When a defect pair of Na at the Mg position and Na at the Mg position in MgO (charge -1, spin 1/2, about C2v symmetry, nucleus: O with 4 Mg at 2.05 to 2.19 Å and 2 Na at 2.30 Å, with the most spin) is calculated with DD-PBE0 on HSE06 geometries (remark: HSE06, which gave the structure, may spread the hole too far), the isotropic part of the ¹⁷O hyperfine tensor is -39.8 MHz, the electron–nuclear dipolar coupling constant T for ¹⁷O (A∥ = A_iso + 2T) is -114 MHz, the ¹⁷O quadrupole coupling constant is -14.7 MHz and the site spin magnetisation (Voronoi-cell integration) is 0.754 electrons. We ran HSE06 hybrid DFT on Ru at the Zr position in baddeleyite (ZrO₂) (charge 0, spin 1, about C1 symmetry, nucleus: O with 1 Ru at 1.98 Å and 2 Zr at 2.07 to 2.09 Å, 1.98 Å from the atom with the most spin) and found that its isotropic part of the ¹⁷O hyperfine tensor is -0.58 MHz, its electron–nuclear dipolar coupling constant T for ¹⁷O (A∥ = A_iso + 2T) is -3.04 MHz, its ¹⁷O quadrupole coupling constant is -4.73 MHz, its η_EFG is 0.65, its site spin magnetisation (Voronoi-cell integration) is 0.009 electrons and its spin-up minus spin-down p occupation in the atom's PAW sphere is 0.001 electrons. When a defect pair of N at the O position and Y at the Hf position in ordered Hf₀.₅Zr₀.₅O₂ (Pc) (polar orthorhombic phase, Hf and Zr in alternate (001) planes, charge +3, spin 1/2, on the O site with 2 Hf and 1 Zr at a mean 2.11 Å, about C1 symmetry, nucleus: O with 2 Zr at 2.02 to 2.20 Å and 1 Hf at 2.13 Å, 3.25 Å from the atom with the most spin) is calculated with DD-PBE0 on HSE06 geometries, the isotropic part of the ¹⁷O hyperfine tensor is -2.88 MHz, the electron–nuclear dipolar coupling constant T for ¹⁷O (A∥ = A_iso + 2T) is -1.66 MHz, the ¹⁷O quadrupole coupling constant is 1.53 MHz and the site spin magnetisation (Voronoi-cell integration) is 0.008 electrons. When a defect pair of C at the Al position and Mg at the Al position in corundum (Al₂O₃) (charge +3, spin 3/2, about C1 symmetry, nucleus: O with 4 Al at 1.88 to 2.07 Å, 4.46 Å from the atom with the most spin) is calculated with HSE06 hybrid DFT (remark: the ground state is unsure), the isotropic part of the ¹⁷O hyperfine tensor is -10.4 MHz, the electron–nuclear dipolar coupling constant T for ¹⁷O (A∥ = A_iso + 2T) is -13.0 MHz, the ¹⁷O quadrupole coupling constant is -2.26 MHz, the η_EFG is 0.51, the site spin magnetisation (Voronoi-cell integration) is 0.228 electrons and the atomic s spin population ρs (PAW sphere) is 0.006 electrons. When a defect pair of La at the Hf position and P at the Si position in hafnon (HfSiO₄) (charge -1, spin 1/2, about C1 symmetry, nucleus: O with 1 Si at 1.63 Å and 2 Hf at 2.11 to 2.26 Å, 3.21 Å from the atom with the most spin) is calculated with r2SCAN on HSE06 geometries (remark: this charge is never the stable one; in a test radical the isotropic part was over 25% off the all-electron value), the isotropic part of the ¹⁷O hyperfine tensor is -13.9 MHz and the electron–nuclear dipolar coupling constant T for ¹⁷O (A∥ = A_iso + 2T) is -2.30 MHz. We ran PBEsol on HSE06 geometries on a defect pair of S at the O position and Sn at the Si position in α-quartz SiO₂ (P3₂21) (charge -1, spin 1/2, about C1 symmetry, nucleus: O with 2 Si at 1.60 to 1.62 Å, 4.34 Å from the atom with the most spin) and found that its isotropic part of the ¹⁷O hyperfine tensor is -7.09 MHz, its electron–nuclear dipolar coupling constant T for ¹⁷O (A∥ = A_iso + 2T) is -1.51 MHz, its ¹⁷O quadrupole coupling constant is -4.27 MHz and its site spin magnetisation (Voronoi-cell integration) is 0.010 electrons. We ran DD-PBE0 on HSE06 geometries on Al on La's site next to a vacancy of O in hexagonal La2O3 (P-3m1) (charge -2, spin 1, on the O site with 4 La at a mean 2.39 Å, about C1 symmetry, nucleus: O with 4 La at 2.32 to 2.43 Å, 4.65 Å from the atom with the most spin, mean of 2 alike) (remark: the ground state is unsure; probably depends on the cell's size) and found that its isotropic part of the ¹⁷O hyperfine tensor is -1.21 MHz, its electron–nuclear dipolar coupling constant T for ¹⁷O (A∥ = A_iso + 2T) is -2.00 MHz, its ¹⁷O quadrupole coupling constant is 1.06 MHz and its site spin magnetisation (Voronoi-cell integration) is 0.080 electrons. We ran HSE06 hybrid DFT on a defect pair of N at the O position and an In monovacancy in InGaZnO₄ (P2/m) (Ga and Zn ordered in rows, charge +1, spin 1/2, on the In site with 6 O at a mean 2.19 Å and the O site with 1 Ga and 3 In at a mean 2.15 Å, about C1 symmetry, nucleus: O with 1 N at 1.38 Å, 1 Ga at 2.11 Å and 2 In at 2.42 to 2.44 Å, 1.38 Å from the atom with the most spin) and found that its isotropic part of the ¹⁷O hyperfine tensor is -11.8 MHz, its electron–nuclear dipolar coupling constant T for ¹⁷O (A∥ = A_iso + 2T) is -19.5 MHz, its ¹⁷O quadrupole coupling constant is -10.8 MHz, its η_EFG is 0.26, its site spin magnetisation (Voronoi-cell integration) is 0.103 electrons and its atomic s spin population ρs (PAW sphere) is 0.002 electrons. When Y on Zr's site in ZrSiO4 (I41/amd) (charge +1, spin 1, about C1 symmetry, nucleus: O with 1 Si at 1.66 Å and 2 Zr at 2.22 to 2.29 Å, 6.87 Å from the atom with the most spin) is calculated with r2SCAN on HSE06 geometries (remark: in a test radical the isotropic part was over 25% off the all-electron value), the isotropic part of the ¹⁷O hyperfine tensor is -29.4 MHz and the electron–nuclear dipolar coupling constant T for ¹⁷O (A∥ = A_iso + 2T) is -26.1 MHz. We ran HSE06 hybrid DFT on a defect pair of N at the O position and Zr at the Hf position in monoclinic HfO₂ (P2₁/c) (charge 0, spin 1/2, on the O site with 3 Hf at a mean 2.08 Å, about C1 symmetry, nucleus: O with 3 Hf at 2.04 to 2.14 Å, 2.8 Å from the atom with the most spin) (remark: this charge is never the stable one) and found that its isotropic part of the ¹⁷O hyperfine tensor is -8.78 MHz, its electron–nuclear dipolar coupling constant T for ¹⁷O (A∥ = A_iso + 2T) is -5.20 MHz, its ¹⁷O quadrupole coupling constant is -0.71 MHz, its η_EFG is 0.56, its site spin magnetisation (Voronoi-cell integration) is 0.030 electrons and its atomic s spin population ρs (PAW sphere) is 0.001 electrons. We ran r2SCAN on HSE06 geometries on vanadium at the Ti position in anatase (TiO₂) (charge -1, spin 1, about C2v symmetry, nucleus: O with 2 Ti at 1.85 to 1.93 Å and 1 V at 2.01 Å, 2.01 Å from the atom with the most spin, mean of 2 alike) (remark: in a test radical the isotropic part was over 25% off the all-electron value) and found that its isotropic part of the ¹⁷O hyperfine tensor is -1.29 MHz and its electron–nuclear dipolar coupling constant T for ¹⁷O (A∥ = A_iso + 2T) is -1.12 MHz. We ran PBEsol on HSE06 geometries on Ir at the Zn position in ZnO (charge 0, spin 3/2, about C3v symmetry, nucleus: O with 4 Zn at 1.97 to 1.98 Å, 3.31 Å from the atom with the most spin) and found that its isotropic part of the ¹⁷O hyperfine tensor is -1.83 MHz, its electron–nuclear dipolar coupling constant T for ¹⁷O (A∥ = A_iso + 2T) is -0.41 MHz, its ¹⁷O quadrupole coupling constant is 0.21 MHz and its site spin magnetisation (Voronoi-cell integration) is 0.009 electrons. When Al on Y's site next to interstitial H in cubic Y2O3 (Ia-3) (charge +2, spin 1/2, on the Y site with 6 O at a mean 2.28 Å, about C1 symmetry, nucleus: O with 4 Y at 2.23 to 2.38 Å, 2.75 Å from the atom with the most spin) is calculated with PBEsol on HSE06 geometries, the isotropic part of the ¹⁷O hyperfine tensor is -10.9 MHz, the electron–nuclear dipolar coupling constant T for ¹⁷O (A∥ = A_iso + 2T) is -19.9 MHz and the site spin magnetisation (Voronoi-cell integration) is 0.129 electrons. We ran PBEsol on HSE06 geometries on Cd on Ge's site in rutile GeO2 (P42/mnm) (charge 0, spin 1, about D2h symmetry, nucleus: O with 2 Ge at 1.84 to 1.87 Å and 1 Cd at 2.06 Å, 2.06 Å from the atom with the most spin, mean of 4 alike) (remark: not a gapped ground state in this method) and found that its isotropic part of the ¹⁷O hyperfine tensor is -15.1 MHz, its electron–nuclear dipolar coupling constant T for ¹⁷O (A∥ = A_iso + 2T) is -16.4 MHz, its ¹⁷O quadrupole coupling constant is 8.41 MHz and its site spin magnetisation (Voronoi-cell integration) is 0.207 electrons. When Pd at the Ga position in beta-Ga₂O₃ (charge 0, spin 1/2, on the Ga site with 6 O at a mean 2.00 Å, about C1 symmetry, nucleus: O with 2 Ga at 1.83 to 1.84 Å and 1 Pd at 2.00 Å, 2.0 Å from the atom with the most spin) is calculated with DD-PBE0 on HSE06 geometries, the isotropic part of the ¹⁷O hyperfine tensor is -13.1 MHz, the electron–nuclear dipolar coupling constant T for ¹⁷O (A∥ = A_iso + 2T) is -1.73 MHz, the ¹⁷O quadrupole coupling constant is 8.18 MHz and the site spin magnetisation (Voronoi-cell integration) is 0.005 electrons.